monoclinic NaKTeO4 (P21/m, monoclinic) by DFT-r2SCAN -> hole mass along the b-axis 5.2 m₀
orthorhombic ZnPt3Ba4 (Pmm2, orthorhombic) by DFT-r2SCAN -> Zn-site Vzz 6.94 ×10²¹ V/m², quadrupole asymmetry parameter for zinc 0.50, magnitude of the Zn quadrupole coupling constant 20.5 MHz, maximum zinc nuclear quadrupole resonance (NQR) frequency 5.88 MHz